Simulation summary

wurtzite ZnO, Mg–vacancy complex (Mg_Zn–Va_Zn), charge +1, spin 3/2, about Cs symmetry, nucleus: Zn with 4 O at 1.94 to 2.01 Å, 2.01 Å from the atom with the most spin, mean of 2 alike; DD-PBE0 on HSE06 geometries; ⁶⁷Zn quadrupolar coupling constant C_Q: 17.5 MHz; net unpaired spin inside the atomic Voronoi polyhedron: 0.010 electrons